r²SCAN+rVV10 shifted to the HSE06 gap run on triclinic C3H12N12O2 in #2 finished: refractive index at 589 nm (at 17° from a) = 1.58, refractive index at 589 nm (at 32° from b) = 1.76, refractive index at 589 nm (at 9° from c) = 1.86
r²SCAN shifted to the HSE06 gap run on Na6ZnS4 in P63mc finished: refractive index at 589 nm (across c) = 2.02, refractive index at 589 nm (along c) = 2.00
r²SCAN+rVV10 shifted to the HSE06 gap run on trigonal LaCsGeI6 in #149 finished: refractive index at 589 nm (across c) = 2.21, refractive index at 589 nm (along c) = 2.14
r²SCAN+U shifted to the HSE06 gap run on monoclinic UKRb2Cl8 in #10 finished: refractive index at 589 nm (at 34° from c) = 1.70, refractive index at 589 nm (at 35° from a) = 1.85, refractive index at 589 nm (along b) = 1.88
r²SCAN+rVV10 shifted to the HSE06 gap run on monoclinic C14H14CdN4S2 in #14 finished: refractive index at 589 nm (at 49° from a) = 1.67, refractive index at 589 nm (at 37° from c) = 1.87, refractive index at 589 nm (along b) = 1.99
r²SCAN+rVV10 shifted to the HSE06 gap run on triclinic C6H4N3Cl in #2 finished: refractive index at 589 nm (nearly perpendicular to the ac plane) = 1.58, refractive index at 589 nm (nearly perpendicular to the bc plane) = 2.08, refractive index at 589 nm (at 7° from c) = 2.30
r²SCAN shifted to the HSE06 gap run on orthorhombic CuYBaO3 in #63 finished: refractive index at 589 nm (along a) = 2.11, refractive index at 589 nm (along b) = 2.05, refractive index at 589 nm (along c) = 2.00
r²SCAN shifted to the HSE06 gap run on hexagonal Y4SrSi3O13 in #173 finished: refractive index at 589 nm (across c) = 1.82, refractive index at 589 nm (along c) = 1.81
r²SCAN shifted to the HSE06 gap run on CaBe2As2 in P-3m1 finished: refractive index at 589 nm (across c) = 3.25, refractive index at 589 nm (along c) = 3.50
r²SCAN+rVV10 shifted to the HSE06 gap run on monoclinic C14H14ClNO5 in #4 finished: refractive index at 589 nm (along b) = 1.61, refractive index at 589 nm (at 15° from a) = 1.71, refractive index at 589 nm (at 11° from c) = 1.87
r²SCAN shifted to the HSE06 gap run on hexagonal lithium peroxide in #187 finished: refractive index at 589 nm (across c) = 1.52, refractive index at 589 nm (along c) = 1.90
r²SCAN shifted to the HSE06 gap run on orthorhombic InCe3S6 in #18 finished: refractive index at 589 nm (along a) = 2.60, refractive index at 589 nm (along b) = 2.77, refractive index at 589 nm (along c) = 2.73
r²SCAN shifted to the HSE06 gap run on tetragonal Li2RbAsS4 in #121 finished: refractive index at 589 nm (across c) = 2.13, refractive index at 589 nm (along c) = 2.11
r²SCAN+rVV10 shifted to the HSE06 gap run on monoclinic TbRb3Sb2Te6 in #12 finished: refractive index at 589 nm (perpendicular to the ab plane) = 3.44, refractive index at 589 nm (along a) = 5.84, refractive index at 589 nm (along b) = 6.07
r²SCAN+rVV10 shifted to the HSE06 gap run on monoclinic BaGeS3 in #14 finished: refractive index at 589 nm (perpendicular to the bc plane) = 2.28, refractive index at 589 nm (along b) = 2.32, refractive index at 589 nm (along c) = 2.45
r²SCAN+U shifted to the HSE06 gap run on rhombohedral WCrF6 in #148 finished: refractive index at 589 nm (across c) = 1.72, refractive index at 589 nm (along c) = 1.75
r²SCAN shifted to the HSE06 gap run on tetragonal SmPr4N5 in #79 finished: refractive index at 589 nm (across c) = 2.89, refractive index at 589 nm (along c) = 3.19
r²SCAN+rVV10 shifted to the HSE06 gap run on C8H14Cl2Cu2N4S2 in P21/c finished: refractive index at 589 nm (at 19° from a) = 1.90, refractive index at 589 nm (along b) = 1.92, refractive index at 589 nm (at 20° from c) = 2.29
r²SCAN+rVV10 shifted to the HSE06 gap run on CsY(SeO3)Cl2 in P21/c finished: refractive index at 589 nm (along b) = 1.69, refractive index at 589 nm (at 27° from c) = 1.69, refractive index at 589 nm (at 14° from a) = 1.74
r²SCAN+U+rVV10 shifted to the HSE06 gap run on NiGa2Cl8 in C2/c finished: refractive index at 589 nm (perpendicular to the bc plane) = 1.78, refractive index at 589 nm (along b) = 1.81, refractive index at 589 nm (along c) = 1.83
r²SCAN shifted to the HSE06 gap run on Ra2NiN2 in I4/mmm finished: refractive index at 589 nm (across c) = 3.33, refractive index at 589 nm (along c) = 3.32
r²SCAN+rVV10 shifted to the HSE06 gap run on NaNbTe2 in P63/mmc finished: refractive index at 589 nm (across c) = 3.45, refractive index at 589 nm (along c) = 3.05
r²SCAN+rVV10 shifted to the HSE06 gap run on trigonal molybdenum sulfide selenide in #164 finished: refractive index at 589 nm (across c) = 4.93, refractive index at 589 nm (along c) = 3.29
r²SCAN+rVV10 shifted to the HSE06 gap run on tetragonal Ca2Sr2Sb2O in #139 finished: refractive index at 589 nm (across c) = 3.16, refractive index at 589 nm (along c) = 3.07